First-principles data

[hybrid DFT (HSE06)] Se2Br2 (P21/c): calculated least direct gap = 2.76 eV, calculated band gap with spin-orbit coupling = 2.49 eV
[r²SCAN+rVV10] C16H17NSi (P21/m): mean Bader basin volume (N) = 13.7 Å³, mean Bader basin volume (H) = 7.1 Å³, mean Bader basin volume (Si) = 4.5 Å³, mean Bader basin volume (C) = 11.3 Å³
[r²SCAN+rVV10] C4H8F2O6Pb2S2 (C2/c): electrons per atom (filled shells, C 2p) = 3.2, band centre from the valence band top (filled shells, C 2p) = -4.53 eV, electrons per atom (filled shells, O 2p) = 4.8, band centre from the valence band top (filled shells, O 2p) = -2.91 eV, electrons per atom (filled shells, S 3p) = 1.5, band centre from the valence band top (filled shells, S 3p) = -6.23 eV
[DFT (r2SCAN)] Ba2Zn3In4Ge (P-4m2): colour CIELAB (L*) = 79, colour CIELAB (a*) = 3, colour CIELAB (b*) = -2, colour CIELAB (C*) = 3